Simulation summary

crystal & case & theory & remark & O K-edge absorption onset at a cross section of 0.25 Mb [eV] & center of gravity of the O K-edge absorption from 528 to 548 eV [eV] & oxygen K-edge absorption peak energy (1st of 2 peaks) [eV] & position of the 2nd of 2 oxygen K-edge absorption peaks [eV] \\
\hline
amorphous In2O3 & O atom (of a hydroxyl; neighbours In at 2.22 Å (which has 6 O), In at 2.25 Å (6 O), In at 2.27 Å (6 O); H at 0.985 Å; 0.98 Å from the defect) at interstitial H (charge +1; as a hydroxyl; nearest metals In at 2.4 Å, In at 2.7 Å, In at 2.8 Å, In at 2.9 Å and In at 3.7 Å), 1 eV broadening, energy scale calibrated to ZnO's measured peak & r²SCAN with a full core hole & such values missed their lab check; a learned potential made the glass & 533.26 & 539.29 & 535.7 & 539.7 \\